{"compound": "Li2LuBiTe4", "space_group": "P2/m", "method": "r²SCAN+rVV10", "formation energy [eV atom⁻¹]": -1.0}
{"compound": "Ti3Te2S4", "space_group": "R-3m", "method": "r²SCAN+rVV10", "formation energy [eV atom⁻¹]": -1.3}
{"compound": "In4HgGe4Si5As6", "space_group": "Cc, #9", "method": "DFT (r2SCAN)", "formation energy [eV atom⁻¹]": -0.1}
{"compound": "Bi2CaO6", "space_group": "P-31m, #162", "method": "r²SCAN+rVV10", "formation energy [eV atom⁻¹]": -1.5}
{"compound": "ordered Cs0.25Li0.75I", "space_group": "Cmcm, #63", "method": "DFT (r2SCAN)", "formation energy [eV atom⁻¹]": -1.4}
{"compound": "SnAu5PtRb6Sb3", "space_group": "Pm, #6", "method": "r²SCAN+rVV10", "formation energy [eV atom⁻¹]": -0.4}
{"compound": "CuNaO2", "space_group": "C2/m, #12", "method": "r²SCAN+U+rVV10", "formation energy [eV atom⁻¹]": -1.1}
{"compound": "LaBa24O25", "space_group": "I4/m, #87", "method": "DFT (r2SCAN)", "formation energy [eV atom⁻¹]": -2.8}
{"compound": "Ti8Ga5N4", "space_group": "P-6m2", "method": "DFT-PBEsol", "formation energy [eV atom⁻¹]": -1.3}
{"compound": "TiCu2Te4", "space_group": "P-3m1, #164", "method": "r²SCAN+D4", "formation energy [eV atom⁻¹]": -0.4}
{"compound": "In3AuO6", "space_group": "P-1, #2", "method": "DFT (r2SCAN)", "formation energy [eV atom⁻¹]": -1.4}
{"compound": "NiAs-type MgTe", "space_group": "P63/mmc", "method": "r²SCAN+rVV10", "formation energy [eV atom⁻¹]": -1.0, "experimental value": "MgTe (phase not stated): formation enthalpy -50 kcal/mol (298 K)"}
{"compound": "Nb11BiTe16", "space_group": "Pm, #6", "method": "DFT (r2SCAN)", "formation energy [eV atom⁻¹]": -0.5}
{"compound": "ZnAg2F4", "space_group": "Pbam, #55", "method": "DFT-PBEsol", "formation energy [eV atom⁻¹]": -1.5}
{"compound": "β-V2N", "space_group": "P-31m, #162", "method": "DFT (r2SCAN)", "formation energy [eV atom⁻¹]": -1.1, "experimental value": "formation enthalpy -264.5 kJ/mol (298 K)"}
{"compound": "Nb6Sr3F20", "space_group": "P-3c1, #165", "method": "DFT (r2SCAN)", "formation energy [eV atom⁻¹]": -3.3}